First-principles data

## Ti4Cu2In5 intermetallic (P2/m), (10-1) surface plane
r2SCAN results
remark: on (10−1), nearest to Ti
DFT-r2SCAN reaction barrier for CO2 dissociation starting from the free molecule and clean surface: 0.259 eV

## BaY2F8 (barium yttrium fluoride) (C2/m)
r²SCAN+rVV10 results
total magnetic moment per atom: 0.0 μB/atom